Relaxed structures from a DFT study of Si on Hf's site next to Ta on Hf's site in HfZrO4 (Pc)

They can include metastable forms and reference structures, such as a clean host or a free molecule. Learned potentials proposed many of the starting structures, and made any amorphous part.

A periodic cell (Hf22O96SiTaZr24, charge +1), relaxed in r2SCAN:
144
Lattice="-5.2808 -10.1022 5.078 -5.2348 5.0511 -10.1561 5.2962 -5.0511 -10.1561" pbc="T T T"
Zr -0.093 -1.175 -17.76
O -1.359 -4.888 -16.488
O -1.369 0.213 -16.478
O -0.684 -2.184 -15.954
Hf -2.427 -6.242 -15.223
Hf 0.201 -3.872 -15.224
Hf -2.413 -1.168 -15.23
O -3.792 -0.175 -13.96
O -1.161 0.184 -13.96
O -3.787 -5.262 -13.854
O -1.172 -4.851 -13.948
O -4.493 -2.831 -13.477
O -4.556 -7.905 -13.422
O -1.878 -7.238 -13.446
O 0.738 -2.869 -13.417
O -1.889 -2.172 -13.433
Zr -2.786 -8.894 -12.71
Zr -0.137 -6.245 -12.679
Zr 2.504 -3.865 -12.676
Zr -2.754 -3.839 -12.7
Zr -0.104 -1.18 -12.688
Zr -2.755 1.197 -12.687
Zr -5.416 -6.193 -12.575
O -4.017 -10.236 -11.399
O -1.404 -9.89 -11.409
O 1.202 -5.22 -11.393
O -1.509 -4.901 -11.381
O 3.865 -4.892 -11.402
O -4.015 -0.176 -11.403
O -1.353 0.221 -11.413
O -4.409 -4.768 -11.243
O -3.424 -7.745 -10.963
O -0.685 -7.269 -10.867
O -3.299 -2.711 -10.907
O -5.888 -2.403 -10.91
O -0.697 -2.194 -10.884
O -3.325 2.193 -10.865
O -6.013 -7.22 -10.775
O 1.941 -2.851 -10.849
Si -4.708 -3.379 -10.313
Hf -2.43 -11.266 -10.154
Hf -5.075 -8.91 -10.124
Hf 0.205 -8.943 -10.141
Hf -2.392 -6.27 -10.051
Hf 2.827 -6.236 -10.141
Hf 0.201 -3.851 -10.128
Hf -2.367 -1.067 -10.123
Hf -5.062 1.169 -10.144
O -6.548 -4.922 -8.967
O -3.802 -10.279 -8.886
O -1.158 -9.946 -8.876
O 1.482 -5.238 -8.869
O -1.117 -4.889 -8.857
O 4.092 -4.875 -8.882
O -3.793 -0.187 -8.865
O -6.402 0.141 -8.874
O -1.162 0.217 -8.874
O -3.711 -5.346 -8.796
O -4.559 -2.953 -8.695
O -1.905 -12.293 -8.36
O -7.205 -7.234 -8.407
O 3.369 -7.24 -8.353
O -1.909 -2.192 -8.381
O -4.555 2.182 -8.354
O -4.534 -7.933 -8.333
O 0.749 -7.944 -8.345
O -1.837 -7.289 -8.337
O 0.737 -2.872 -8.327
O -7.158 -2.185 -8.326
Zr -5.396 -6.168 -7.706
Zr -8.015 -3.907 -7.659
Zr -0.125 -11.312 -7.594
Zr -2.762 -8.943 -7.587
Zr 2.522 -8.928 -7.602
Zr -0.082 -6.256 -7.576
Zr -2.744 -3.915 -7.634
Zr 2.527 -3.862 -7.629
Zr -5.381 -1.229 -7.608
Zr -0.15 -1.185 -7.602
Zr -2.781 1.219 -7.595
O -9.295 -5.245 -6.355
O -6.644 -4.851 -6.37
O -4.021 -10.287 -6.323
O 1.242 -10.296 -6.291
O -1.384 -9.923 -6.314
O -4.042 -5.221 -6.323
O 1.246 -5.179 -6.316
O -1.406 -4.877 -6.327
O -4.065 -0.16 -6.33
O -1.458 0.175 -6.325
O -3.429 -2.788 -5.959
O -0.72 -12.316 -5.818
O -3.322 -7.91 -5.781
O 1.927 -7.892 -5.818
O -5.976 -7.231 -5.836
O -0.694 -7.242 -5.774
O -8.604 -2.865 -5.796
O 1.929 -2.757 -5.751
O -5.988 -2.206 -5.824
O -0.754 -2.218 -5.804
O -3.366 2.226 -5.801
Hf 0.195 -13.968 -5.071
Hf -5.07 -8.884 -5.09
Hf 0.188 -8.928 -5.058
Hf -7.699 -6.219 -5.101
Hf -2.452 -6.225 -5.066
Hf -5.086 -3.878 -5.079
Hf 0.167 -3.856 -5.061
Hf -2.489 -1.18 -5.086
Hf -2.431 -11.274 -5.044
O -3.826 -10.286 -3.792
O -1.17 -9.896 -3.78
O -9.093 -5.232 -3.816
O -3.82 -5.217 -3.804
O -6.468 -4.855 -3.828
O -1.189 -4.855 -3.807
O -3.837 -0.181 -3.801
O -1.21 0.173 -3.801
O -1.89 -12.289 -3.275
O -4.573 -7.901 -3.277
O -7.204 -7.208 -3.284
O -1.92 -7.209 -3.255
O -4.544 -2.86 -3.292
O -1.948 -2.2 -3.298
O 0.684 -2.892 -3.248
Zr -0.127 -6.223 -2.572
Zr -2.816 -8.897 -2.535
Zr -5.433 -6.21 -2.543
Zr -2.779 -3.879 -2.505
Zr -0.181 -1.2 -2.527
O -1.734 -10.191 -1.367
O -4.163 -10.284 -1.208
O -4.058 -5.25 -1.242
O -1.41 -4.973 -1.237
O -3.36 -7.926 -0.7
O -6.012 -7.248 -0.748
O -3.357 -2.866 -0.718
O -0.752 -2.241 -0.744
Ta -2.503 -11.247 0.026
Hf -5.154 -8.917 0.008
Hf -2.463 -6.278 0.038
O -3.859 -10.358 1.235
O -3.809 -5.266 1.281
O -4.57 -7.958 1.804

A periodic cell (Hf22O96SiTaZr24, charge -1), relaxed in r2SCAN:
144
Lattice="-5.2808 -10.1022 5.078 -5.2348 5.0511 -10.1561 5.2962 -5.0511 -10.1561" pbc="T T T"
Zr -0.094 -1.172 -17.788
O -1.66 -5.133 -16.652
O -1.363 0.192 -16.489
O -0.563 -2.098 -15.852
Si 0.397 -3.421 -15.31
Hf -2.46 -6.214 -15.183
Hf -2.404 -1.19 -15.219
O -3.884 -5.263 -13.959
O -3.786 -0.183 -13.986
O -1.318 -4.907 -13.919
O -1.148 0.19 -13.949
O 0.728 -2.891 -13.635
O -4.543 -7.939 -13.413
O -1.893 -7.283 -13.401
O -4.529 -2.878 -13.424
O -1.916 -2.144 -13.385
Zr -0.149 -6.189 -12.771
Zr 2.505 -3.921 -12.762
Zr -2.752 -8.932 -12.679
Zr -5.396 -6.228 -12.689
Zr -2.746 -3.899 -12.72
Zr -0.119 -1.213 -12.702
Zr -2.737 1.179 -12.688
O 1.246 -5.23 -11.462
O -3.991 -10.293 -11.405
O -1.36 -9.903 -11.403
O -4.004 -5.236 -11.398
O 3.879 -4.859 -11.44
O -1.362 -4.846 -11.396
O -4.003 -0.191 -11.428
O -1.379 0.186 -11.397
O 1.895 -2.84 -10.975
O -3.321 -7.913 -10.851
O -5.958 -7.256 -10.87
O -0.685 -7.22 -10.863
O -5.942 -2.192 -10.887
O -0.687 -2.195 -10.893
O -3.318 2.196 -10.881
O -3.315 -2.86 -10.833
Hf -5.058 -8.933 -10.152
Hf 0.209 -8.905 -10.17
Hf -2.422 -6.218 -10.157
Hf 2.844 -6.225 -10.159
Hf 0.196 -3.886 -10.174
Hf -5.057 1.167 -10.157
Hf -2.398 -11.238 -10.135
Hf -5.043 -3.844 -10.111
Hf -2.433 -1.179 -10.146
O -3.806 -10.286 -8.879
O -1.182 -9.903 -8.883
O -3.795 -5.22 -8.866
O 1.452 -5.229 -8.917
O -6.422 -4.882 -8.878
O -1.181 -4.853 -8.882
O 4.083 -4.852 -8.904
O -3.823 -0.143 -8.915
O -6.438 0.221 -8.898
O -1.187 0.181 -8.862
O 0.693 -7.925 -8.35
O 0.73 -2.872 -8.36
O -7.128 -2.213 -8.382
O -1.876 -2.19 -8.361
O -1.921 -12.293 -8.349
O -4.56 -7.922 -8.341
O -7.177 -7.222 -8.332
O -1.933 -7.207 -8.334
O 3.35 -7.197 -8.304
O -4.535 -2.855 -8.263
O -4.533 2.199 -8.344
Zr -0.148 -11.288 -7.607
Zr -2.783 -8.903 -7.604
Zr 2.467 -8.932 -7.616
Zr -5.39 -6.223 -7.595
Zr -0.14 -6.226 -7.628
Zr -8.008 -3.854 -7.607
Zr 2.501 -3.873 -7.615
Zr -2.768 -3.841 -7.597
Zr -0.116 -1.173 -7.615
Zr -2.793 1.136 -7.58
Zr -5.399 -1.092 -7.465
O -3.571 -0.641 -6.499
O -4.061 -10.277 -6.336
O 1.096 -10.245 -6.318
O -1.465 -9.929 -6.328
O -9.287 -5.245 -6.324
O -4.02 -5.215 -6.316
O 1.244 -5.244 -6.347
O -6.657 -4.861 -6.315
O -1.373 -4.85 -6.337
O -1.303 0.224 -6.28
O -0.729 -12.302 -5.777
O -3.356 -7.894 -5.782
O 1.954 -7.92 -5.767
O -5.97 -7.242 -5.779
O -0.717 -7.24 -5.814
O -8.607 -2.858 -5.799
O 1.919 -2.856 -5.794
O -0.705 -2.166 -5.766
O -3.331 2.195 -5.756
O -5.904 -2.178 -5.699
O -3.21 -2.943 -5.559
Hf 0.193 -13.972 -5.086
Hf -2.477 -11.298 -5.093
Hf -5.09 -8.931 -5.068
Hf 0.141 -8.917 -5.064
Hf -7.706 -6.238 -5.058
Hf -2.443 -6.209 -5.08
Hf 0.2 -3.89 -5.076
Ta -2.396 -1.183 -5.08
Hf -5.067 -3.875 -5.017
O -3.705 -0.329 -3.861
O -3.841 -10.299 -3.814
O -1.232 -9.911 -3.808
O -3.825 -5.277 -3.786
O -9.093 -5.238 -3.807
O -6.453 -4.897 -3.794
O -1.184 -4.878 -3.817
O -1.174 0.136 -3.835
O -1.944 -12.275 -3.27
O -1.924 -7.231 -3.28
O 0.715 -2.89 -3.267
O -1.892 -2.199 -3.261
O -4.564 -7.956 -3.242
O -7.191 -7.253 -3.238
O -4.587 -2.922 -3.177
Zr -2.771 -8.923 -2.536
Zr -5.404 -6.255 -2.514
Zr -0.144 -6.24 -2.537
Zr -2.786 -3.871 -2.54
Zr -0.124 -1.198 -2.523
O -4.002 -10.3 -1.255
O -1.394 -4.859 -1.263
O -1.392 -9.909 -1.244
O -4.029 -5.239 -1.243
O -3.339 -7.899 -0.714
O -5.972 -7.226 -0.679
O -3.327 -2.867 -0.681
O -0.709 -2.176 -0.695
Hf -2.442 -11.278 0.007
Hf -5.049 -8.919 0.006
Hf -2.428 -6.216 0.026
O -3.819 -10.285 1.273
O -3.851 -5.263 1.277
O -4.582 -7.945 1.839
